Calculated properties

Crystal; Case; Method; Remark; Change in ionisation energy from the bare film (from the bulk band edge, mean of both faces) [eV]
free-standing (100) slab of antipolar orthorhombic (Pbca) HfO2 with 6 cation layers; Miller indices referred to a 10.0 × 5.2 × 5.0 Å cell, NH substituted for O, 1 per 26 Å² surface cell on each side; one-shot HSE06 on r2SCAN+rVV10 orbitals and geometries; "not checked against measurements; sensitive to the arrangement of H"; -0.85